We ran HSEsol on a neutral Sr-on-Rh antisite defect (SrRh) (site 3 of 3) in Ni1 Rh4 Sb3 Sr2 [P-4m2, no. 115] (30 atoms per supercell) and found that its DOS within ~0.4 eV of E<sub>F</sub> is 0.383 states/eV per atom, its spin polarization P close to the Fermi level is -18.59 % and its maximum spin magnetic moment on a single atom is 1.018 μB. When a neutral native Te interstitial (Te<sub>i</sub>) in Cd1 Hg4 Mg2 Te7 [Cm, no. 8] (42 atoms per supercell) is calculated with GGA-PBEsol, the calculated E<sub>LUMO</sub> − E<sub>HOMO</sub> is 0.088 eV. We ran r²SCAN on Co1 Ge1 Si1 Ti1 [Pmn2<sub>1</sub>, no. 31] and found that its volume is 13.4 A^3/atom. When Hf2Nb4C3 [C2/m] is calculated with mBEEF, the volume is 14.4 A^3/atom. We ran r²SCAN+rVV10 on In on the Mg site (InMg) (site 2 of 2) in Mg2 O8 Sn5 Zn1 [Pmm2, no. 25] (1 out of 4) and found that its cell parameter a is 5.393 Å, its cell parameter along the b axis is 5.394 Å, its lattice constant c is 9.166 Å, its average distance from the impurity site to the 4 nearest atoms is 2.302 Å and its change in average atomic volume is 1.411 %. When Mg1 S2 Se2 Zn3 [Pmm2, no. 25] is calculated with GGA-PBEsol, the conduction-band effective mass is 0.15 m_0. When a neutral Sn monovacancy (VSn) (next to 1 Ag and 6 Au) in Ag3 Au5 In6 Sn2 [Pmm2, no. 25] (32-atom supercell, elemental reference states) is calculated with PET-OMAD-S (machine-learned potential), the formation energy is 0.98 eV. When a sheet of Sn3Se4 [R-3m] (2 layers) is calculated with rVV10 (remark: doubtful), the DOS within ~0.2 eV of E<sub>F</sub> is 0.614 states/eV per atom. We ran GGA-PBEsol on the (010) Cu3 F2 O2 surface [P2<sub>1</sub>/c, no. 14] (film 6.0 angstroms in thickness) (remark: doubtful) and found that its electron work function is 5.61 eV. When Pd on the Pt site (PdPt) in Al3 Cu1 Ni3 Pt1 [P4mm, no. 99] (1 out of 4) is calculated with r²SCAN, the cell parameter a is 2.886 Å, the lattice constant c is 11.65 Å, the average distance from the impurity site to the 14 nearest atoms is 2.748 Å and the change in average atomic volume is -0.093 %. We ran HSE on the (010) Mg2 Se3 Te1 Zn2 surface [Cm, no. 8] (film 8.3 angstroms in thickness) and found that its conduction band minimum below the vacuum level is 3.27 eV. When Zr on the Fe site (ZrFe) in L12 FePt<sub>3</sub> (1 out of 8) is calculated with r²SCAN+rVV10 (remark: not the ground state; doubtful: it includes the strain energy of another functional's geometry), the substitution energy E<sub>sub</sub> is -3.24 eV. When Au3 Sn1 Sr2 Zn4 [P-4m2, no. 115] is calculated with PET-OMat-S (machine-learned potential), the bulk modulus K is 59 GPa. When the (110) Co1 Fe1 surface [Pm-3m, no. 221] (film 4.0 angstroms in thickness) is calculated with DFT-LDA, the total magnetic moment per atom is 2.17 μB per atom. Measurements on undoped AlN (2H, P63mc) find a band gap of 6.2 eV (300 K). When Nb substituting for Al in wurtzite AlN [P63mc] (1 in 24) is calculated with HSE, the calculated widest gap in the density of states around E<sub>F</sub> is 2.952 eV, the calculated E<sub>LUMO</sub> − E<sub>HOMO</sub> is 2.264 eV and the net spin magnetisation per cell is 2 μB. We ran BLYP on Sr on the Ba site (SrBa) in Ba1 Bi3 Ti1 [P6<sub>3</sub>/mmc, no. 194] (1 out of 6) (remark: doubtful: it includes the strain energy of another functional's geometry) and found that its substitution energy E<sub>sub</sub> is 0.54 eV. When a neutral S vacancy (next to 2 Nb and 1 Re) in NbReS2Te2 [Imm2] (36-atom cell) is calculated with HSE, the DOS within ~0.4 eV of E<sub>F</sub> is 0.355 states/eV per atom. When a neutral As monovacancy (VAs) (site 4 of 4) in Al2 As1 P1 [P3m1, no. 156] (64-atom supercell, elemental reference states) is calculated with r²SCAN+D4, the formation energy is 4.45 eV. When the (010) Cd4 S3 Te1 surface [Cm, no. 8] (film 8.5 angstroms in thickness) is calculated with BLYP, the ionisation energy is 5.50 eV. We ran HISS on the (100) surface of Mg5HfAu6 [C2/m] (7.0 Å film) and found that its electron work function is 4.08 eV. We ran GGA-PBEsol on Ta on the Pt site (TaPt) in L12 Pt<sub>3</sub>Ag (1 out of 24) and found that its substitution energy E<sub>sub</sub> is -2.28 eV. We ran r²SCAN+SOC on Sc substituting for Zr in Zr2WTiTe8 [P-1] (1 in 6) and found that its DOS within ~0.4 eV of E<sub>F</sub> is 0.493 states/eV per atom. We ran HSE on Cd1 Fe2 Mn2 Ta1 [C2, no. 5] (remark: doubtful: it includes the strain energy of another functional's geometry) and found that its energy of mixing ΔE<sub>mix</sub> (reference states: TaFe<sub>4</sub>Cd and TaMn<sub>4</sub>Cd, both in space group F-43m) is 1.138 meV per atom. When Nb1 Ru5 Ta2 Ti2 [P4/mmm, no. 123] is calculated with MACE-MPA-0 (machine-learned potential), the bulk modulus K is 213 GPa. When Ra substituting for K in KBe2BO3F2 [R32] (1 in 4) is calculated with PET-MAD-S 1.6 (machine-learned potential), the substitution energy E<sub>sub</sub> is -1.01 eV. When Al5 Ga3 Sb8 [R3m, no. 160] is calculated with GGA-PBEsol, the calculated widest gap in the density of states around E<sub>F</sub> is 0.502 eV and the calculated E<sub>LUMO</sub> − E<sub>HOMO</sub> is 0.502 eV. We ran GGA-PBEsol on a neutral Pd monovacancy (VPd) in Ca1 Mg11 Pd1 [C2/m, no. 12] (52-atom supercell, elemental reference states) and found that its formation energy is 2.31 eV. When Li on the Si site (LiSi) in epsilon-iron monosilicide (1 out of 16) is calculated with GGA-PBEsol (remark: doubtful: the moment doesn't fit the electron count, so bands are partly filled on this k-mesh), the net spin magnetisation per cell is 3.295 μB and the maximum spin magnetic moment on a single atom is 0.760 μB. We ran r²SCAN on a neutral Mo monovacancy (VMo) in Al5 Cu1 Mo1 W1 [P4/mmm, no. 123] (32-atom supercell, elemental reference states) and found that its formation energy is 2.42 eV. When the (010) Ag1 Ca1 Sr1 surface [C2/m, no. 12] (film 8.7 angstroms in thickness) is calculated with r²SCAN, the DOS within ~0.2 eV of E<sub>F</sub> is 0.800 states/eV per atom. We ran GGA-PBEsol on Ga2 Hf3 O2 Zr3 [Cm, no. 8] and found that its calculated band gap E<sub>g</sub> is 0.00 eV. We ran GGA-PBEsol on a neutral Sn-on-Ge antisite defect (SnGe) (site 5 of 6) in Ge6 Si3 Sn7 [P3m1, no. 156] (48 atoms per supercell) and found that its DOS within ~0.4 eV of E<sub>F</sub> is 0.174 states/eV per atom.